Calculated properties

BaCd2Pb2 (I4/mmm, No. 139)
functional: r2SCAN+rVV10
formation energy ΔEcp relative to the most competing phases: -6 meV per atom
DOS at the Fermi level: 0.42 per eV per atom

Sr3CdZn5O9 (Cc)
functional: DFT (r2SCAN)
formation energy ΔEcp relative to the most competing phases: 57 meV per atom
cohesive energy of the solid: 4.18 eV atom⁻¹

IrSbS (Pmn21)
functional: DFT (r2SCAN)
formation energy ΔEcp relative to the most competing phases: 31 meV per atom

AsKMn2Se (I4mm, No. 107)
functional: DFT (r2SCAN)
formation energy ΔEcp relative to the most competing phases: -18 meV per atom

O3RhSc (R3c, No. 161)
functional: r2SCAN+rVV10
formation energy ΔEcp relative to the most competing phases: 23 meV per atom

As3CdKO6 (P3, No. 143)
functional: DFT (r2SCAN)
formation energy ΔEcp relative to the most competing phases: 90 meV per atom

CsTa(BO3)2 (R3m)
functional: DFT (r2SCAN)
formation energy ΔEcp relative to the most competing phases: 49 meV per atom

PdPbSb (F-43m)
functional: DFT (r2SCAN)
formation energy ΔEcp relative to the most competing phases: 67 meV per atom

NaBi(IO3)4 (P21212)
functional: r2SCAN+rVV10
formation energy ΔEcp relative to the most competing phases: -4 meV per atom

Ag3F11Mg2Pb2 (P-1, No. 2)
functional: DFT (r2SCAN)
formation energy ΔEcp relative to the most competing phases: 12 meV per atom

NaSbSn (P63mc, No. 186)
functional: r2SCAN+rVV10
formation energy ΔEcp relative to the most competing phases: 53 meV per atom

AuI3Li2 (C222, No. 21)
functional: r2SCAN+rVV10
formation energy ΔEcp relative to the most competing phases: 31 meV per atom

RaTaN2 (P4/nmm)
functional: r2SCAN+rVV10
formation energy ΔEcp relative to the most competing phases: 85 meV per atom
DOS at the Fermi level: 0.34 per eV per atom

Ga2GeO5 (C2/m, No. 12)
functional: DFT (r2SCAN)
formation energy ΔEcp relative to the most competing phases: 30 meV per atom

Li2ZnAl2O5 (P21)
functional: DFT (r2SCAN)
formation energy ΔEcp relative to the most competing phases: 23 meV per atom

TaNiH2 (Cmcm)
functional: DFT (r2SCAN)
formation energy ΔEcp relative to the most competing phases: 39 meV per atom

Al5Cu3 (F-43m, No. 216)
functional: DFT (r2SCAN)
formation energy ΔEcp relative to the most competing phases: 44 meV per atom
DOS at the Fermi level: 0.27 per eV per atom

BCY (C2/m, No. 12)
functional: r2SCAN+rVV10
formation energy ΔEcp relative to the most competing phases: 31 meV per atom
DOS at the Fermi level: 0.20 per eV per atom

Ti2O3S (C2)
functional: DFT (r2SCAN)
formation energy ΔEcp relative to the most competing phases: 28 meV per atom

LiPt2Ga (I4/mmm)
functional: DFT (r2SCAN)
formation energy ΔEcp relative to the most competing phases: -101 meV per atom
DOS at the Fermi level: 0.20 per eV per atom

Be4N2S (Fd-3m, No. 227)
functional: DFT (r2SCAN)
formation energy ΔEcp relative to the most competing phases: 75 meV per atom

LiRaCl3 (P4/mbm)
functional: DFT (r2SCAN)
formation energy ΔEcp relative to the most competing phases: 17 meV per atom

NaNbSi2O7·3H2O (P1, No. 1)
functional: DFT (r2SCAN)
formation energy ΔEcp relative to the most competing phases: 30 meV per atom
cohesive energy of the solid: 5.00 eV atom⁻¹

Co2Ge2NbSi2Y (Immm, No. 71)
functional: DFT (r2SCAN)
formation energy ΔEcp relative to the most competing phases: 28 meV per atom
DOS at the Fermi level: 0.45 per eV per atom

I3Sb (C2/m, No. 12)
functional: r2SCAN+rVV10
formation energy ΔEcp relative to the most competing phases: 26 meV per atom

Th2GeWN6 (R3)
functional: DFT (r2SCAN)
formation energy ΔEcp relative to the most competing phases: 132 meV per atom

altaite (PbTe)
functional: r2SCAN+rVV10
formation energy ΔEcp relative to the most competing phases: -282 meV per atom

CaO6P2 (C2/c, No. 15)
functional: DFT (r2SCAN)
formation energy ΔEcp relative to the most competing phases: 14 meV per atom

AlCl4I (C2/c, No. 15)
functional: rev-vdW-DF2
formation energy ΔEcp relative to the most competing phases: 36 meV per atom

AlBCdO4 (I-4, No. 82)
functional: DFT (r2SCAN)
formation energy ΔEcp relative to the most competing phases: 15 meV per atom

GdCo2RhB2 (Cmmm)
functional: DFT (r2SCAN)
formation energy ΔEcp relative to the most competing phases: 31 meV per atom
DOS at the Fermi level: 0.29 per eV per atom

F4NbOTl (C2, No. 5)
functional: r2SCAN+rVV10
formation energy ΔEcp relative to the most competing phases: 8 meV per atom